r²SCAN+rVV10 run on IrTa₉Sb₂ (#131) finished: bulk elastic modulus = 218 GPa
DFT-r2SCAN run on Sc₆C₂O₂N (#12) finished: bulk elastic modulus = 151 GPa
DFT-r2SCAN run on Pd5CuHg3 (I4mm) finished: bulk elastic modulus = 143 GPa
r²SCAN+rVV10 run on SnZrGe₂Se₆ (#149) finished: bulk elastic modulus = 28 GPa
r²SCAN+U run on HoRhO3 (P21/m) finished: bulk elastic modulus = 164 GPa
DFT (LDA) run on Ir3Ge2Te (P21/c) finished: bulk elastic modulus = 191 GPa
r²SCAN+rVV10 run on TbPrTe₂ (#166) finished: bulk elastic modulus = 67 GPa
r²SCAN+rVV10 run on SnPrNaSe₃ (#44) finished: bulk elastic modulus = 45 GPa
DFT-r2SCAN run on Ru₂Ni₂La₂PbSrO₁₂ (#1) finished: bulk elastic modulus = 164 GPa
DFT-PBEsol run on AlCu₃ (#139) finished: bulk elastic modulus = 153 GPa
r²SCAN+U run on In₁₆Mn₇CdO₃₂ (#215) finished: bulk elastic modulus = 149 GPa
r²SCAN+U run on nickel dichromate (#2) finished: bulk elastic modulus = 13 GPa
DFT-r2SCAN run on Hf₃C₂N (#139) finished: bulk elastic modulus = 259 GPa
DFT-r2SCAN run on RhAc₃O₇ (#63) finished: bulk elastic modulus = 109 GPa
r²SCAN+U run on V₂TiO₆ (#84) finished: bulk elastic modulus = 205 GPa
DFT-r2SCAN run on TiFeN₂ (#166) finished: bulk elastic modulus = 259 GPa
r²SCAN+U run on W₃O₈ (#4) finished: bulk elastic modulus = 109 GPa
DFT-r2SCAN run on ZrAuIn (F-43m) finished: bulk elastic modulus = 119 GPa
DFT-r2SCAN run on Al₃Zn₅Cu₃ (#160) finished: bulk elastic modulus = 110 GPa
DFT-r2SCAN run on TiFeCo4Ge2 (I41/amd) finished: bulk elastic modulus = 202 GPa
r²SCAN+D4 run on zirconium tritelluride (#63) finished: bulk elastic modulus = 40 GPa
DFT-r2SCAN run on Nb₄Ca₃NaN₈ (#166) finished: bulk elastic modulus = 194 GPa
DFT-r2SCAN run on Li₂NaAs (#62) finished: bulk elastic modulus = 29 GPa
DFT-r2SCAN run on W5Ir2B14 (Pmmn) finished: bulk elastic modulus = 311 GPa
DFT-r2SCAN run on B3O2F5 (P21) finished: bulk elastic modulus = 21 GPa
r²SCAN+rVV10 run on Cu2Se (P-1) finished: bulk elastic modulus = 65 GPa
DFT-r2SCAN run on Mo₄TiMgCs₂O₁₆ (#2) finished: bulk elastic modulus = 12 GPa
DFT-r2SCAN run on lithium superoxide (#194) finished: bulk elastic modulus = 63 GPa
r²SCAN+rVV10 run on Cd₇Sr₆K₂Ge₃₉ (#146) finished: bulk elastic modulus = 55 GPa
DFT-r2SCAN run on Ru₄La₅P₄O₆ (#139) finished: bulk elastic modulus = 91 GPa
r²SCAN+U run on MgCr₂O₉P₂ (#62) finished: bulk elastic modulus = 93 GPa
r²SCAN+rVV10 run on CdTe2 (Pa-3) finished: bulk elastic modulus = 47 GPa